First-principles data

Task: estimate the r2SCAN result for KMg2BO3Cl2 (R32, no. 155).
Answer: CBM effective mass 0.52 m₀

Q: What does LDA give for SrBi2SnO6 (R3, no. 146)?
A: The volume is 15.2 Å3/atom.